Calculated properties

A Cl atom (bonded to Ta) of intact adsorbed TaCl5 on adsorbate-free Ir(111) (areal coverage of 0.98 per square nanometer) was studied in PBEsol ΔSCF on r2SCAN+rVV10 geometries (remark: not checked against measurements; a charge-transfer final state, so the main line may lie higher), where its core-level Cl 2p3/2 binding-energy shift (relative to Cl bonded to Ta in gaseous TaCl5, a mean over 5 such atoms, after adding the adsorbate-free surface's work function) equals -2.32 eV.

the surface reaction HCOOH_ads → HCOO_ads + H_ads on Mo(321) with 5.4 × 10¹⁴ cm⁻² of preadsorbed I (slab cell with a surface area of 1.11 nm²) was studied in rev-vdW-DF2 (remark: not checked against measurements; the layer rearranges into a higher form than its reference, and a lower one may exist), where its reaction energy (each species adsorbed separately) equals -1.24 eV.

An O atom (bonded to 3 Zr at 2.02 to 2.25 Å; 4.0 Å from the defect's centre; 4.8 Å into the amorphous ZrO2 from the interface) at interstitial H (charge -1; 2.0 Å into the amorphous ZrO2 from the interface) in a stack of amorphous ZrO2 on amorphous Al2O3 was studied in PBEsol ΔSCF on HSE06 geometries (remark: atoms' shifts narrowly missed their lab check; one small model of the interface), where its core-level O 1s binding-energy shift (relative to the mean line inside the amorphous ZrO2 without the defect) equals -0.25 eV, its initial-state part of the O 1s shift (relative to the mean line inside the amorphous ZrO2 without the defect) equals -0.25 eV and its final-state (screening) part of the O 1s shift (relative to the mean line inside the amorphous ZrO2 without the defect) equals 0.00 eV.

gaseous Zn(Me-amd) (name: (N,N'-dimethylacetamidinato)zinc) was studied in CCSD(T)//ωB97X-D3(BJ) (remark: not checked against measurements), where its vertical ionization energy equals 6.78 eV, its adiabatic ionization energy equals 6.51 eV, its vertical electron affinity equals 0.64 eV, its adiabatic electron affinity (the anion is rearranged) equals 1.31 eV and its anion vertical detachment energy (the anion is rearranged) equals 2.50 eV.

Within LDA on PBEsol geometries, randomly distributed Cu_Co substitutional defects in cobalt disilicide (space group Fm-3m, No. 225) (concentration 36% on the cobalt sublattice, 12.1 per 100 sites overall) is found to have a density of states at the Fermi level of 0.25 states/(eV atom).

Within HSE06 on r2SCAN+rVV10 geometries, antipolar orthorhombic (Pbca) HfO2 with Lu on 6.25% of the cation sites and compensating vacancies on 1.56% of the O sites (clamped to the polar phase's (111) plane at -2% biaxial strain, in its own lowest orientation, one quasi-random Hf30Lu2O63 cell) (remark: not checked against measurements) is found to have a calculated band gap (counting any defect levels) of 4.90 eV.

SiH_ads → H_ads + Si_ads on the (111) surface of platinum was studied in RPBE//rev-vdW-DF2 (remark: not checked against measurements), where its reaction energy (each species adsorbed separately) equals 0.08 eV.

Within r2SCAN on HSE06 geometries, the (Mg_Hf + V_O) complex in HZO (space group Pc, No. 7) (polar orthorhombic phase, Hf and Zr in alternate (001) planes, charge -1, spin 1/2, on the O site with 2 Hf and 1 Zr at a mean 2.11 Å, about C1 symmetry, nucleus: Mg with 5 O at 2.09 to 2.19 Å, part of the defect, 3.97 Å from the atom with the most spin) (remark: the isotropic part lacks core polarization) is found to have an isotropic ²⁵Mg hyperfine coupling a of -9.96 MHz and an axial ²⁵Mg hyperfine coupling b (A∥ = a + 2b) of -0.79 MHz.

Within HSE06 on r2SCAN geometries, a Ga atom (bonded to 4 O; 2.41 Å from the defect) at an O vacancy holding one H (charge -1; as H on metal; the missing O was bonded to 3 Ga; nearest metals Ga at 1.4 Å, Ga at 1.9 Å, Ga at 2.0 Å, Ga at 3.2 Å and Ga at 3.5 Å) in amorphous In-Ga oxide (In:Ga = 1:5) (remark: such values missed their lab check; a learned potential made the glass; metals trap two of the electrons, and in HSE06 such forms are almost never as stable as charge +1; the sign means little, as η is near 1) is found to have a quadrupole coupling C_Q of ⁷¹Ga of -13.4 MHz.

Within optB86b-vdW on r2SCAN geometries, Pt_B in hafnium diboride (space group P6/mmm, No. 191) (remark: not checked against measurements; may not be converged with the cell's size) is found to have a solution energy (against bulk Pt and bulk B) of 4.03 eV.

Within DFT (r2SCAN), the V_Si–P complex in trimolybdenum silicide (space group Pm-3n, No. 223) (P coordinated by 12 Mo) is found to have a vibrational energy ħω of P in the fixed host (lowest of three modes) of 31 meV, a vibrational energy ħω of P in the fixed host (middle of three modes) of 31 meV and a vibrational energy ħω of P in the fixed host (highest of three modes) of 31 meV.

The step along [1-11] on the (110) surface of W (space group Im-3m) (unreconstructed, one layer high) was studied in DFT-PBEsol (remark: not checked against measurements; not resolved from the numerical error), where its step-step repulsion coefficient A (in an energy per length of A/w² for terraces of width w) equals -7 meV Å.

Within binary-encounter-Bethe (BEB) theory on G0W0 levels//ωB97X-D3(BJ), gaseous Zn(O2CH)2 (name: bis(formato)zinc) (remark: not checked against measurements) is found to have a total electron-impact ionization cross section at 100 eV of 12.2 Å², a total electron-impact ionization cross section at 200 eV of 11.1 Å², a total electron-impact ionization cross section at 500 eV of 7.38 Å² and a total electron-impact ionization cross section at 1000 eV of 4.75 Å².

The reaction Zn* + 2 F* + 2 CH3COOH(g) → Zn vacancy + Zn(CH3COO)2(g) + 2 HF(g) at a top Zn atom (originally bonded to 5 F) on ZnF2(110) (1.65 nm² cell) was studied in HSE06-D3(BJ)//r2SCAN+rVV10 (remark: r2SCAN+rVV10 missed its lab check on which materials etch), where its overall reaction energy per atom removed equals 3.03 eV.

Au_i in wurtzite cadmium sulphide was studied in r2SCAN+rVV10 with HSE06 band edges (remark: a lower state may be missing), where its highest stable charge equals 1 e and its lowest stable charge equals 0.00 e.

one N2 molecule on suspended graphene containing a double vacancy whose 4 edge atoms are replaced by N was studied in r2SCAN+rVV10 (remark: r2SCAN+rVV10 missed its lab check on the few such cases measured; the gas bonds to the opening on its way, and may stay there; the molecule splits and forms again on the way), where its energy relative to the free gas (at the transition state for passing through) equals 5.29 eV and its barrier to pass through the sheet from its physisorption well equals 5.46 eV.